Simulation summary

LiPtSb (space group F-43m) (wavelength: 633, thickness: 10) was studied in GGA-PBEsol, where its average C_abs/V of a small sphere in water (λ = 400–700 nm) equals 43.8 μm² per μm³, its average C_abs/V of a small sphere in water (λ = 700–1350 nm) equals 2.4 μm² per μm³ and its avg. imaginary dielectric constant from band-to-band transitions (800–2500 nm) equals 18.2.
Within GGA-PBEsol, Au5Ga4Sb3 (space group R-3m) (wavelength: 633, thickness: 10) is found to have an average C_abs/V of a small sphere in water (λ = 400–700 nm) of 11.0 μm² per μm³, an average C_abs/V of a small sphere in water (λ = 700–1350 nm) of 2.1 μm² per μm³ and an avg. imaginary dielectric constant from band-to-band transitions (800–2500 nm) of 74.6.
Within GGA-PBEsol, NaMo2S4 (space group R-3m) (wavelength: 633, thickness: 10) is found to have an average C_abs/V of a small sphere in water (λ = 400–700 nm) of 15.7 μm² per μm³, an average C_abs/V of a small sphere in water (λ = 700–1350 nm) of 10.7 μm² per μm³ and an avg. imaginary dielectric constant from band-to-band transitions (800–2500 nm) of 19.4.
Within GGA-PBEsol, Sn2Sb12P7 (space group P-3) (wavelength: 633, thickness: 10) is found to have an average C_abs/V of a small sphere in water (λ = 400–700 nm) of 8.7 μm² per μm³, an average C_abs/V of a small sphere in water (λ = 700–1350 nm) of 2.0 μm² per μm³ and an avg. imaginary dielectric constant from band-to-band transitions (800–2500 nm) of 88.9.
Au2Ga2Te (space group I4/mmm) (wavelength: 633, thickness: 10) was studied in GGA-PBEsol, where its average C_abs/V of a small sphere in water (λ = 400–700 nm) equals 11.6 μm² per μm³, its average C_abs/V of a small sphere in water (λ = 700–1350 nm) equals 3.1 μm² per μm³ and its avg. imaginary dielectric constant from band-to-band transitions (800–2500 nm) equals 38.0.
Within GGA-PBEsol, KNi2In9 (space group P6/mmm) (wavelength: 633, thickness: 10) is found to have an average C_abs/V of a small sphere in water (λ = 400–700 nm) of 12.1 μm² per μm³, an average C_abs/V of a small sphere in water (λ = 700–1350 nm) of 2.9 μm² per μm³ and an avg. imaginary dielectric constant from band-to-band transitions (800–2500 nm) of 61.0.
Within GGA-PBEsol, Sr7NiGe (space group P-6m2) (wavelength: 633, thickness: 10) is found to have an average C_abs/V of a small sphere in water (λ = 400–700 nm) of 57.2 μm² per μm³, an average C_abs/V of a small sphere in water (λ = 700–1350 nm) of 8.5 μm² per μm³ and an avg. imaginary dielectric constant from band-to-band transitions (800–2500 nm) of 27.5.
ZrIr3B (space group Pm-3m) was studied in r²SCAN, where its average C_abs/V of a small sphere in water (λ = 400–700 nm) equals 4.7 μm² per μm³.